Simulation summary

## MgCd6ZnSe8 (space group I-4m2), S substituting for Se (next to 3 Cd and 1 Mg), 1 in 16
PBEsol results
substitution energy: -0.2 eV

## InGa<sub>2</sub>BAs<sub>4</sub> (space group R3m), Zn incorporated on the In sublattice, 1 in every 4 substituted
AM05 results
remark: doubtful: it includes the strain energy of another functional's geometry
substitution energy: -0.2 eV

## S (space group P3<sub>2</sub>), substitutional Pt dopant (site 1 of 2), 1 in every 27 substituted
rVV10 results
substitution energy: 0.8 eV

## RaAgSF (space group P4/nmm), Cd incorporated on the Ag sublattice, 1 in every 8 substituted
r2SCAN+rVV10 results
substitution energy: 0.7 eV

## Ca4MgAg5 (space group P4/mmm), Hf substituting for Ca (8-fold site), 1 in 16
r2SCAN results
substitution energy: 1.1 eV

## ZnCN<sub>2</sub> (space group C2), Ge incorporated on the N sublattice, 1 in every 16 substituted
r2SCAN+rVV10 results
substitution energy: 4.1 eV

## Sc<sub>3</sub>Rh<sub>2</sub>In<sub>4</sub> (space group P-6), Ga incorporated on the In sublattice (12-fold site), 1 in every 12 substituted
HSE06 results
substitution energy: -0.3 eV

## monoclinic YNbO<sub>4</sub>, Sr incorporated on the Y sublattice, 1 in every 8 substituted
r2SCAN results
substitution energy: 4.8 eV

## delafossite CuAlO<sub>2</sub> (space group R-3m), Re incorporated on the Cu sublattice, 1 in every 16 substituted
HSE06 results
substitution energy: 3.7 eV

## Pt2Al3 (space group P-3m1), Ga substituting for Al (6-fold site), 1 in 27
BEEF-vdW results
substitution energy: 0.7 eV

## Hf<sub>5</sub>Si<sub>3</sub> (space group P-31m), La incorporated on the Hf sublattice (15-fold site), 1 in every 30 substituted
PBEsol results
substitution energy: 1.4 eV

## Rb<sub>2</sub>CdFCl<sub>3</sub> (space group Immm), Ba incorporated on the Rb sublattice, 1 in every 10 substituted
r2SCAN results
substitution energy: -0.7 eV

## TaNb5Ir2 (space group P-4m2), Zr substituting for Nb (site 2 of 2), 1 in 20
PET-OMat-S (machine-learned potential) results
substitution energy: 0.1 eV

## scheelite-type ZrGeO<sub>4</sub>, Ga incorporated on the Zr sublattice, 1 in every 8 substituted
r2SCAN results
substitution energy: 9.0 eV

## Hf<sub>3</sub>O (space group P6<sub>3</sub>22), F incorporated on the O sublattice, 1 in every 6 substituted
SevenNet-0 (machine-learned potential) results
substitution energy: 1.6 eV

## YNiGe (space group Pnma), La substituting for Y, 1 in 8
HSE06 results
substitution energy: 0.6 eV

## Ba2As (space group Pnma), Ge substituting for As, 1 in 8
r2SCAN+SOC results
remark: doubtful: it includes the strain energy of another functional's geometry
substitution energy: 1.2 eV

## CaPt<sub>3</sub>PdB (space group P6/mmm), In incorporated on the Pd sublattice, 1 in every 6 substituted
HSE06 results
remark: doubtful
substitution energy: -1.4 eV

## Ti<sub>3</sub>AuH<sub>3</sub> (space group Pm-3n), Ga incorporated on the Au sublattice, 1 in every 4 substituted
PBEsol+SOC results
substitution energy: 0.3 eV

## ScTaRuIr (space group F-43m), Hf incorporated on the Ta sublattice, 1 in every 8 substituted
r2SCAN results
substitution energy: -1.2 eV

## HfPdIn (space group P31m), Pb incorporated on the In sublattice, 1 in every 9 substituted
PET-MAD-S 1.6 (machine-learned potential) results
substitution energy: 0.7 eV

## Hf<sub>3</sub>TiTe<sub>8</sub>, Bi incorporated on the Te sublattice (next to 3 Hf) in a sheet, 1 in every 24 substituted
r2SCAN+SOC results
remark: doubtful: it includes the strain energy of another functional's geometry
substitution energy: 1.8 eV

## La3Rh9B2Sb (space group P-3m1), Cl substituting for B, 1 in 4
HSE06 results
remark: doubtful: it includes the strain energy of another functional's geometry
substitution energy: 2.1 eV

## La5Rh2Bi (space group Fmmm), Sb substituting for Bi, 1 in 4
PBEsol results
substitution energy: -0.5 eV